formula; symmetry; system; theory; remark; result
gas-phase dissociative electron attachment e⁻ + SiMeBr → SiMe + Br⁻; -; -; B2GP-PLYP-D3(BJ)//ωB97X-D3(BJ); not checked against measurements; 0 K thermochemical limit for the reaction 0.58 eV
aqueous reaction Si(NHSiH3)3-NH2 + NH2O⁻ (Si–N scission, SiN_x cluster model); -; 3 extra explicit H2O, [etchant] = 1 M, associative pathway; B3LYP-D4/C-PCM; "this method missed its lab check; a lower path may exist; ωB97M-V's Si-N barriers are far below those from measured etch rates"; ΔG(lower → upper point) at T = 25 °C using the barrier-determining pair from ωB97M-V 90.9 kJ mol⁻¹
a bilayer of H-MoSTe (Te-Mo-S from the bottom) on MoSe2 midway between AbA BaB and AbA CbC stacking; -; sites lettered from the bottom, anions in capitals, strained to a common lattice; rev-vdW-DF2; not checked against measurements; ΔV (top vacuum − bottom vacuum) -1305.7 mV
fluorine-on-oxygen substitutional defect in InGaZnO4 (amorphous, low density, 5.24 g/cm³); -; O site originally coordinated by two Zn at 1.86 and 1.89 Å and one In at 2.05 Å; HSE06 hybrid DFT; "a learned potential made the glass; not checked against measurements; one site in one model"; "energy of reaction of ½F2 with the oxygen vacancy of charge 0 to give a filled site of charge +1 (Fermi level at the bottom of the conduction band, negative if energetically favourable) -4.12 eV; energy of reaction of ½F2 with the oxygen vacancy of charge +2 to give a filled site of charge +1 (Fermi level at the bottom of the conduction band, negative if energetically favourable) -4.65 eV"
cubic In2O3; -; vacancy–C defect pair (V_O–C_O), charge 0, C1 symmetry, further mode above the host's phonon bands: the only one, largest on a C with 4 In as neighbours; r2SCAN meta-GGA; the defect has a further local mode, which wasn't calculated; harmonic vibrational frequency 652 cm⁻¹
reaction CH3OH* → CH3* + OH* on Rh(111) precovered with 1.9 acac per nm²; -; 1.57 nm² cell, acac: acetylacetonate; RPBE//rev-vdW-DF2; -; "E_a from the adsorbed reactant 2.02 eV; activation barrier for the back reaction starting from separately adsorbed products 1.83 eV; E_a,app (from the gas-phase reactant) 1.98 eV"
the reaction CH3C(O)2CC(CH)O* → CH3C(O)O* + CHC(C)O* on Ru(10-15); -; -; r2SCAN+rVV10//rev-vdW-DF2; the same calculation in rev-vdW-DF2 missed its lab check; E_a from the adsorbed reactant 0.72 eV
atomic Cl on the Si-terminated C54-TiSi2(111) surface; -; axes a < b < c, 1.5 Cl atoms/nm², most stable site; rev-vdW-DF2; the clean surface is partly reconstructed; "Δr_max (host atoms) 0.12 Å; elastic energy of the host crystal 0.09 eV"
α-quartz SiO2; P3221; Ga migration by the interstitial mechanism, path: the lowest for long-range travel along one line, charge +3; HSE06 hybrid DFT; "a rival form or path lies close; a loosely converged saddle; not checked against measurements"; "minimum eigenvalue of ΔP_ij = P_ij(saddle) − ⟨P_ij(ground state)⟩, averaged over orientations, P being the elastic dipole tensor (positive for expansion) -5.3 eV; intermediate principal component of the activation elastic dipole, saddle point minus orientation-averaged ground state (positive if it expands the crystal) -3.1 eV; largest principal value of the saddle-point elastic dipole tensor relative to the orientationally averaged ground-state dipole tensor (positive for lattice expansion) 2.2 eV"
the reaction NBN* → BN* + N* on Mo(321); -; -; optB88-vdW//rev-vdW-DF2; the same calculation in rev-vdW-DF2 missed its lab check; E_a from the adsorbed reactant 0.98 eV
amorphous Al2O3 with 7.2 OH per nm²; -; "surface O atom (bonded to H and Al, and to Si of the adsorbate; 0.1 Å below the adsorbate-free surface's top heavy atom) beside intact adsorbed SiH2I2, coverage 0.90 per nm²"; r2SCAN+rVV10; "one small patch, and a learned potential made the glass; the surface is metastable, as it has a lower form; partly dissociated, with a bond stretched by over 18%; a bond of the surface opens"; "O-H bond distance 0.96 Å; O-Al bond distance 1.87 Å; d(O–Si_ads) 1.80 Å"
N_O in the TiN(001)/m-ZrO2(010)/TiN(001) stack; -; 3.4 Å from the electrode's outer plane at interface 1, in the monoclinic ZrO2, at a site bonded to 1 Ti + 2 Zr, 9.2×10¹³ per cm²; LAK; "one site in one model; the defect moves or rebonds away from this site; includes a wider rearrangement of the stack; not checked against measurements"; ΔE_f at the gate-electrode Fermi level, N2 and O2 molecules as references 2.83 eV
amorphous In-Ga-Zn oxide (In:Ga:Zn = 3:1:1); -; "O atom (bonded to 2 In, 1 Ga and 1 Zn; 3.16 Å from the defect) at interstitial H (charge -1; as a hydroxyl; nearest metals Zn at 2.5 Å, Ga at 2.5 Å, Zn at 2.5 Å, In at 2.6 Å and In at 2.8 Å)"; HSE06 on r2SCAN geometries; "such values missed their lab check; a learned potential made the glass; it may ionize in a larger cell; metals trap two of the electrons, and in HSE06 such forms are almost never as stable as charge +1; includes a lasting rearrangement of the glass"; ¹⁷O quadrupole coupling constant (C_Q) 1.63 MHz
pristine RuAl (110) facet; -; "Mo atom (in Cl4Mo; bonded to 4 Cl, and to 2 Ru and Al of the surface) of reacted MoCl5 (split into Cl4Mo (on Al and Ru) and Cl (on Al and Ru)), coverage 1.00 × 10¹⁴ cm⁻²"; r2SCAN ΔSCF on r2SCAN+rVV10 geometries; "not checked against measurements; other products may be lower; about the mean of a spin-split line; less sure for a transition metal in a compound"; "Mo 3d5/2 core-level shift vs. Mo bonded to 6 C in gaseous molybdenum hexacarbonyl (adsorbate-free surface work function added) -1.66 eV; initial-state part of the Mo 3d5/2 shift (relative to Mo bonded to 6 C in gaseous hexacarbonylmolybdenum, after adding the adsorbate-free surface's work function) 1.50 eV; final-state (screening) part of the Mo 3d5/2 shift (relative to Mo bonded to 6 C in gaseous hexacarbonylmolybdenum, after adding the adsorbate-free surface's work function) -3.16 eV"
an O vacancy in amorphous In-Ga-Zn oxide (In:Ga:Zn = 4:1:1); -; 174-atom sample no. 6; r2SCAN + transition-state theory; "a learned potential made the glass; not checked against measurements"; "log10 diffusion coefficient (cm²/s) of the defect with charge +2 at T = 100 °C -12.8; log10 diffusion coefficient (cm²/s) of the defect with charge +2 at T = 200 °C -10.5; log10 diffusion coefficient (cm²/s) of the defect with charge +2 at T = 300 °C -9.1; log10 diffusion coefficient (cm²/s) of the defect with charge +2 at T = 400 °C -8.1"
gas-phase dissociation GaMe2F⁺ → GaMe2 + F⁺; -; -; ωB97M-V//ωB97X-D3(BJ); not checked against measurements; D(0 K) 13.65 eV